Computed values

Br6MgPbTl2 [No. 14] by r²SCAN+rVV10 -> electrons per atom (filled shells, Br 4p) 5.5, band centre from the valence band top (filled shells, Br 4p) -1.67 eV
Ag2Mg3Sr [No. 12] by r2SCAN -> electrons per atom (filled shells, Ag 4d) 9.9, band centre from the Fermi level (filled shells, Ag 4d) -5.25 eV